DFT results

monoclinic ZrO2 (P21/c), Ca on Zr's site next to Ti on Zr's site, charge -1, spin 1/2, about C1 symmetry, nucleus: Zr with 7 O at 2.05 to 2.22 Å, 2.2 Å from the atom with the most spin by DFT-HSE06 (remark: this charge is never the stable one; the isotropic part is numerically unsure by about 3 MHz; the isotropic part lacks core polarization) => ⁹¹Zr isotropic hyperfine coupling constant 6.89 MHz
HfZrO4 (hafnium zirconate) (Pc), Al atom occupying a Hf lattice site next to a N atom occupying an O lattice site, polar orthorhombic phase, Hf and Zr in alternate (001) planes, charge +3, spin 1/2, on the O site with 2 Hf and 1 Zr at a mean 2.11 Å, about C1 symmetry, nucleus: Zr with 7 O at 2.05 to 2.32 Å, 3.11 Å from the atom with the most spin by DFT-HSE06 (remark: the isotropic part is numerically unsure by about 3 MHz; the isotropic part lacks core polarization) => ⁹¹Zr isotropic hyperfine coupling constant -13.8 MHz